| Formula | Symmetry | System | Functional | Remark | Energy of substitution [eV] |
|---|---|---|---|---|---|
| Sr4Pt3P | #25 | Hf_Sr center (next to 4 P and 3 Pt), 1 in 16 | DFT (r2SCAN) | - | 0.99 |
| Au6CuIn3 | #148 | Ga_Au center (next to 5 Au, 1 Cu and 5 In), 1 in 24 | hybrid DFT (HSE06) | doubtful | 0.07 |
| Nb3S4 | #176 | Co_Nb center, 1 in 12 | MACE-MPA-0 (machine-learned potential) | - | 2.18 |
| Ti3Nb2VN6 | #25 | Sb_Nb center (site 1 of 2), 1 in 8 | DFT (r2SCAN) | - | 6.20 |
| Sc5Ge3 | #69 | Mo_Sc center (14-fold site), 1 in 20 | PET-OMat-S (machine-learned potential) | - | 1.07 |
| Ta3Mo4Cr | P4/mmm | Co substituting for Cr, 1 in 4 | BEEF-vdW | doubtful: it includes the strain energy of another functional's geometry | 0.57 |
| Nb2C | #164 | Si_C center, 1 in 9 | SevenNet-0 (machine-learned potential) | - | 2.66 |
| IrCo6Ni5 | #65 | Pd_Co center (next to 4 Co, 2 Ir and 6 Ni), 1 in 18 | PET-OMat-S (machine-learned potential) | - | 0.25 |
| In6NP4As | #146 | S_P center (site 2 of 2), 1 in 8 | r2SCAN+SOC | doubtful: it includes the strain energy of another functional's geometry | -0.22 |
| CsCrP2S7 | #5 | Cl_S center (site 1 of 4), 1 in 28 | SOGGA | doubtful: it includes the strain energy of another functional's geometry | 0.46 |
| Hg3Zn2Te5 | #22 | As_Te center (site 2 of 3), 1 in 15 | BEEF-vdW | doubtful: it includes the strain energy of another functional's geometry | 1.01 |
| Hf2S2SeTe | #1 | P_S center (site 2 of 4), 1 in 8 | r2SCAN+D3(BJ) | - | 2.49 |